First-principles data

With HSEsol, we obtain for the (010) surface of CaPdCd [Pnma] (film 8.6 angstroms in thickness) (remark: doubtful: it includes the strain energy of another functional's geometry) a surface energy of 0.96 J/m². Calculations on the (11-20) surface of Sn3P4 [R-3m] (6.1 Å film) with DFT-HSE06 yield a computed band gap of 0.00 eV. Calculations on the point defect Hf_La in LaAl3O6 [C2/c] (substitution level 1/4) with DFT-r2SCAN (remark: doubtful: differences from other cells or methods may come from unequal k-meshes, smearings or other settings) yield a largest spin moment on one atom of 0.381 μB. With DFT-r2SCAN, we obtain for Cd2SnPbPAs3 [P1] a volume of 28.4 Å³ per atom.